Q: What does PBEsol ΔSCF on r²SCAN+rVV10 geometries give for a C atom (in C6H14NSi; bonded to 3 H and C; one of 4 alike) of reacted SiH3(NiPr2) (split into C6H14NSi (on O and Ru) and 3 × H (on Ru)) on Ru(0001), with a quarter layer of O in hcp hollows (2×2) (coverage 0.99 per nm²) (remark: its lab check passed, but had no case like this; other products may be lower; the hole is probably overscreened in this small cell)?
A: The C 1s core-level binding energy relative to EF (calibrated against one experimental peak) is 284.47 eV.

Task: estimate the optB88-vdW//rev-vdW-DF2 result for the surface reaction between N(CH3)2* and NH3* giving HN(CH3)2* and NH2* on tungsten (110) (remark: not checked against measurements).
Answer: ΔE_rxn (species adsorbed separately) -0.16 eV

Task: estimate the GGA-PBEsol result for polar orthorhombic (Pca21) Hf0.5Zr0.5O2 with N on 3.12% of the anion sites and compensating vacancies on 1.56% of the O sites ((001) film at 0% biaxial strain, one quasi-random Hf16Zr16O61N2 cell, single domain, axis 1 the long one and 3 along the polarization as counted from fluorite) (remark: not checked against measurements).
Answer: piezoelectric coefficient e33 -1.10 C/m², piezoelectric coefficient e31 -1.26 C/m², piezoelectric coefficient e32 -1.38 C/m², piezoelectric coefficient e15 -0.18 C/m² and piezoelectric coefficient e24 0.69 C/m²

Q: What does rev-vdW-DF2 give for an ordered monolayer of the aminosilane C12H29NSi (O-H* + R-SiMe2(NMe2) → O-SiMe2R* + HNMe2, R = octyl) on α-Al2O3(0001) hydroxylated to 15.3 bridge-bonded OH per nm² (2-molecule cell, 2.04 molecules/nm²) (remark: this kind of calculation missed its lab check; such tilts were far too large)?
A: The average inclination of the tails to the substrate normal is 56 degrees.